Simulation summary

Compound	System	Functional	Remark	Activation barrier (from the adsorbed state) [eV]	Transition-state energy (relative to the separated reactants) [eV]	Reaction energy (from the separated reactants to the adsorbed products) [eV]	Reaction energy (from the separated reactants to the separated products) [eV]	Desorption energy of the gaseous product [eV]
a-SiO2 (4.1 OH/nm²)	reaction C4H12NSi* + H2O → C4H13NOSi + H* at a full inhibitor layer of bis(dimethylamino)dimethylsilane (bound by SiMe2(NMe2)2 + H* → SiC4H12N* + C2H7N; 2.1 per nm²), in-plane cell area 1.45 nm²	rev-vdW-DF2//r²SCAN+rVV10	r2SCAN+rVV10 missed its lab check on layers' densities and losses; one patch of a glass that a learned potential made; the slab has a lower form	1.48	0.85	-0.14	0.41	0.55